Relaxed structures from a DFT study of atomic H adsorbed on Al/Ni-terminated NiAl(110) precovered with 8.5 CO per nm²

They can include metastable forms and reference structures, such as a clean host or a free molecule. Learned potentials proposed many of the starting structures, and made any amorphous part.

A slab (Al32C8HNi32O8), relaxed in rev-vdW-DF2 with the first 32 atoms held:
81
Lattice="9.9787 0 0 -3.3262 9.408 0 0 0 22.5" pbc="T T F"
Ni 0 0 6
Al 2.495 0 6
Ni 4.989 0 6
Al 7.484 0 6
Al -0.832 2.352 6
Ni 1.663 2.352 6
Al 4.158 2.352 6
Ni 6.652 2.352 6
Ni -1.663 4.704 6
Al 0.832 4.704 6
Ni 3.326 4.704 6
Al 5.821 4.704 6
Al -2.495 7.056 6
Ni 0 7.056 6
Al 2.495 7.056 6
Ni 4.989 7.056 6
Al 0.832 1.176 8.037
Ni 3.326 1.176 8.037
Al 5.821 1.176 8.037
Ni 8.316 1.176 8.037
Ni 0 3.528 8.037
Al 2.495 3.528 8.037
Ni 4.989 3.528 8.037
Al 7.484 3.528 8.037
Al -0.832 5.88 8.037
Ni 1.663 5.88 8.037
Al 4.158 5.88 8.037
Ni 6.653 5.88 8.037
Ni -1.663 8.232 8.037
Al 0.832 8.232 8.037
Ni 3.326 8.232 8.037
Al 5.821 8.232 8.037
Ni 1.661 2.395 10.037
Ni 4.948 7.043 10.037
Ni -0.069 7.105 9.985
Al 2.476 0.032 10.072
Ni 9.967 0.008 10.101
Al 4.165 2.331 10.078
Al -0.828 2.366 10.074
Ni 6.651 2.353 10.075
Ni -1.634 4.727 10.077
Al 0.853 4.748 10.123
Ni 3.357 4.682 10.056
Al 5.843 4.705 10.078
Al 2.461 7.021 10.123
Al 7.448 7.063 10.072
Ni 1.651 9.373 10.077
Al 4.146 9.4 10.074
Al 5.835 1.151 12.049
Al 7.512 3.523 12.049
Al -0.796 5.936 12.041
Al 0.791 8.18 12.041
Al 0.837 1.239 12.055
Al 2.524 3.49 12.059
Al 4.203 5.865 12.059
Al 5.764 8.206 12.055
Ni -1.76 8.3 12.136
Ni 3.352 1.129 12.237
Ni 8.331 1.165 12.197
Ni 5.034 3.496 12.171
Ni 0.003 3.585 12.208
Ni 6.705 5.872 12.237
Ni 3.273 8.21 12.208
Ni 1.773 5.803 12.571
H 0.556 6.663 13.212
C 5.162 3.406 13.936
C -1.928 8.419 13.897
C 3.466 1.039 14.002
C 8.395 1.119 13.967
C -0.12 3.705 13.973
C 6.829 5.794 14.003
C 3.119 8.286 13.973
C 2.417 5.347 14.16
O -2.043 8.501 15.044
O 8.439 1.088 15.12
O 5.26 3.337 15.084
O -0.188 3.807 15.121
O 2.999 8.317 15.121
O 3.537 0.974 15.152
O 6.915 5.747 15.153
O 2.725 5.129 15.25
